Cd3BeSe4 [No. 65] by PET-OMat-S (machine-learned potential) -> frequency of the lowest Γ-point optical mode (negative values denote imaginary frequencies) -239.7 cm-1
ordered Hf0.5Zr0.5Se2 [No. 119], +3% strain along [001], no Poisson relaxation by PET-OMat-S+D3(BJ) (machine-learned potential) -> frequency of the lowest Γ-point optical mode (negative values denote imaginary frequencies) 38.29 cm-1
ordered InSe0.5S0.5 [No. 186] by PET-OMat-S+D3(BJ) (machine-learned potential) -> frequency of the lowest Γ-point optical mode (negative values denote imaginary frequencies) 18.57 cm-1
CuCoAl2 [No. 123] by SevenNet-l3i5 (machine-learned potential) (remark: doubtful: it relaxed to a cell whose proportions differ from the given one's by over 8%) -> frequency of the lowest Γ-point optical mode (negative values denote imaginary frequencies) 121.0 cm-1